Computed values

Calculations on a neutral hafnium vacancy defect (Vac_Hf) in HfGe (Fm-3m) (periodic cell with 32 atoms) with DFT (r2SCAN) yield a mean outward NN displacement Δr around the defect of -0.059 Å and a largest host-atom relaxation distance of 0.059 Å.